formula, space group, case, functional, mean outward displacement of first-shell atoms from the defect site [Å], largest displacement of a host atom [Å]
TaRhCoZn, I-4m2, "neutral Zn-on-Rh antisite, 32-atom cell", r2SCAN, -0.003, 0.047
AuCu5Sn3Bi3, P3m1, "neutral Au-on-Cu antisite (site 1 of 5), 36-atom cell", r2SCAN, 0.094, 0.132